At the GGA-PBEsol level, a V(Sb)^{0} center in GeSb2Te4 (R-3m, no. 166) (28-atom cell) shows an average displacement of first-nearest-neighbor atoms away from the defect site of -0.166 Å and a largest host-atom relaxation distance of 0.239 Å.

According to PET-OMat-S (machine-learned potential), the (11-20) face of GeSi3C3Sn (P3m1, no. 156) (5.1 Å film) has a surface energy of 1.1 J/m².

According to LDA, the (10-11) face of GaAlO3 (R-3, no. 148) (16.3 Å film) has an ionization potential of 7.3 eV.

At the MACE-MPA-0 (machine-learned potential) level, VRuNb2O8 (Immm, no. 71) shows a highest Gamma-point phonon wavenumber of the calculated cell of 673.0 cm⁻¹ and a ΔE_mix vs. Cmmm RuNbO4 and Cmmm VNbO4 of -2.659 meV per atom.

According to HSE, a neutral As-on-Ge antisite (site 1 of 2) in a sheet of GeAsSe (24-atom cell) has an EA of 4.0 eV.

According to GGA-PBEsol, a neutral Zr vacancy (site 1 of 3) in Zr6C5N (P-3m1) (36-atom cell, from the pure elements) has a defect formation enthalpy ΔH_f of 7.3 eV.

According to LDA, ordered LiTa0.5Nb0.5O3 (R3, no. 146) (remark: doubtful: it includes the strain energy of another functional's geometry) has a formation energy per atom of -3.0 eV per atom.

According to PET-OMat-S (machine-learned potential), a Cd(Au) center (2-fold site) in Au2P3 (C2/m, no. 12) (1 in 12) has a substitution energy E_sub of 0.3 eV.

At the PBE+rVV10L level, the (001) face of scheelite ZrGeO4 (7.9 Å film) (remark: doubtful: it includes the strain energy of another functional's geometry) shows a surface energy of 1.1 J/m².

According to HSEsol, Ba6N2AsP (Fm-3m, no. 225) has a computed band gap E_g of 0.7 eV.

At the GGA-PBEsol level, the (11-20) face of CdPbSeTe (P3m1, no. 156) (9.2 Å film) shows a surface energy of 0.2 J/m².

According to PBE+D3(BJ), a 2D sheet of TaMoS4 (Pm, no. 6) (1 layer) has a cleavage energy E_cl of 0.6 J/m².